Simulation summary

C9H17CoN6 in P-1; r2SCAN+rVV10; ΔE_hull 147 meV/atom; cohesive energy per atom 4.43 eV/atom; density 1.54 g/cc